r2SCAN gives PtRuNiV in Pmmm a magnitude of the V spin magnetic moment with spin-orbit coupling of 0.90 μ_B, a magnitude of the Ni spin magnetic moment with spin-orbit coupling of 0.67 μ_B, a magnitude of the Ru spin magnetic moment with spin-orbit coupling of 0.80 μ_B, a magnitude of the Pt spin magnetic moment with spin-orbit coupling of 0.19 μ_B and a total spin moment M_spin with spin–orbit coupling (SOC) of 0.63 μB per formula unit.